DFT-r2SCAN gives vacancy-ordered double perovskite Cs₂SnCl₆ (space group Fm3̄m, No. 225) (+1.2% biaxial strain in the (001) plane) a conduction-band effective mass of 0.63 m_0.

DFT-r2SCAN gives Cs2BiSbTe4 (space group C2/m) a conduction-band effective mass of 0.17 m_0.

DFT-r2SCAN predicts that ordered Si₂.₅Ge₀.₅N₄ (space group Pm, No. 6) (-1.5% biaxial strain in the (001) plane) has a conduction-band effective mass of 0.46 m_0.

DFT-PBEsol predicts that an ultrathin sheet of ordered SnS₀.₅Se₀.₅ (on the lattice of Ge2SSe) (remark: doubtful) has a conduction-band effective mass of 1.42 m_0.

PBE+D3 gives Al₄P₂AsSb (space group Cm, No. 8) (-1.5% uniaxial strain along [010]) (remark: doubtful) a conduction-band effective mass of 0.33 m_0.

DFT-PBE gives CsCuF₂ (space group R3̄m, No. 166) a conduction-band effective mass of 0.53 m_0.

WC predicts that ordered Sc₀.₅Ga₀.₅N (space group P3m1, No. 156) (+3% biaxial strain in the (11-20) plane) has a conduction-band effective mass of 0.21 m_0.

DFT-PBEsol predicts that ordered Mg₀.₄Zn₀.₆S (space group R3m, No. 160) (+3% biaxial strain in the (0001) plane, other dimensions held) has a conduction-band effective mass of 0.19 m_0.

DFT-PBE predicts that Ba₃Ti₂ZrO₉ (space group Cmmm, No. 65) has a conduction-band effective mass of 0.66 m_0.

DFT-PBE predicts that Al₄GaP₄Sb (space group Cm, No. 8) (remark: doubtful) has a conduction-band effective mass of 0.35 m_0.

BLYP gives ordered Mg₀.₇₅Cd₀.₂₅O (space group Pm3̄m, No. 221) (-1% biaxial strain in the (001) plane) a conduction-band effective mass of 0.24 m_0.

DFT-PBEsol predicts that an ultrathin sheet of ordered Bi₂S₁.₅Te₁.₅ (+3% uniaxial strain in its plane, at right angles to a shortest lattice vector) has a conduction-band effective mass of 0.11 m_0.

vdW-DF-cx predicts that WSSe (space group P6̄m2, No. 187) (-3% biaxial strain in the (0001) plane) has a conduction-band effective mass of 0.40 m_0.

DFT-PBEsol predicts that SnGeSi₄ (space group Imm2, No. 44) (+1.5% biaxial strain in the (001) plane, other dimensions held) (remark: doubtful: the gap is so narrow that the bands may be inverted) has a conduction-band effective mass of 0.28 m_0.

TPSS gives an ultrathin sheet of GeCrTe₃ (+2.4% biaxial strain in its plane) a conduction-band effective mass of 0.61 m_0.

DFT-PBE predicts that CuAu-I Al₀.₅In₀.₅As (+1.6% uniaxial strain along [110], other dimensions held) has a conduction-band effective mass of 0.05 m_0.

DFT-PBE gives an ultrathin sheet of BN (remark: doubtful) a conduction-band effective mass of 0.95 m_0.

DFT (LDA) predicts that LaYGa₂O₆ (space group R32, No. 155) (at 15 GPa) has a conduction-band effective mass of 0.56 m_0.

DFT-PBE gives Si₂GeO₆ (space group C2, No. 5) (+1.5% uniaxial strain along [100]) a conduction-band effective mass of 0.54 m_0.

DFT-r2SCAN gives YGa2AlO6 (space group R3) a conduction-band effective mass of 0.36 m_0.

MS2 predicts that Na2KTlF6 (space group Fm-3m) has a conduction-band effective mass of 0.65 m_0.

DFT-PBE predicts that Cs₂BiAsO₄ (space group C2, No. 5) (on the lattice of Cs2BiSbO4) has a conduction-band effective mass of 0.93 m_0.

DFT-PBEsol predicts that trirutile-type MgTa₂O₆ (at 8 GPa) has a conduction-band effective mass of 1.25 m_0.

DFT (LDA) predicts that HfGeTi₂O₈ (space group Pmm2, No. 25) has a conduction-band effective mass of 0.57 m_0.

DFT-r2SCAN predicts that TiGeSi₂O₈ (space group P3m1, No. 156) (at 15 GPa) has a conduction-band effective mass of 0.94 m_0.

DFT-PBE predicts that Zn₂SnGeO₆ (space group R3, No. 146) has a conduction-band effective mass of 0.20 m_0.

GFN1-xTB (tight binding) predicts that an ultrathin sheet of ordered MoS₀.₅Se₁.₅ has a conduction-band effective mass of 0.58 m_0.

DFT-PBE gives ordered Sn₀.₂₅Si₀.₇₅O₂ (space group Cmmm, No. 65) (+1% biaxial strain in the (001) plane) a conduction-band effective mass of 0.33 m_0.

DFT-PBE gives ScGaO₃ (space group R32, No. 155) a conduction-band effective mass of 0.46 m_0.

WC predicts that Cd₃Zn₃SSe₅ (space group P3m1, No. 156) has a conduction-band effective mass of 0.09 m_0.

DFT-PBEsol predicts that ScAl₃O₆ (space group R3, No. 146) has a conduction-band effective mass of 2.44 m_0.

PW91 gives HfZrTi₂O₈ (space group C222, No. 21) (+3% biaxial strain in the (001) plane) (remark: doubtful) a conduction-band effective mass of 0.85 m_0.